Computed values

| formula | space group | system | functional | ΔE_S* (HSE06+D4) [eV] |
|---|---|---|---|---|
| (001)-oriented tetragonal BaSr₃Te₂Se₂ surface | P4/nmm | - | the study of adsorption in HSE06+D4 (starting from r²SCAN+rVV10's structures) | 0.44 |
| Zn2SbN3 | Cc | (010) surface | the study of adsorption in HSE06+D4 (starting from r²SCAN+rVV10's structures) | -0.35 |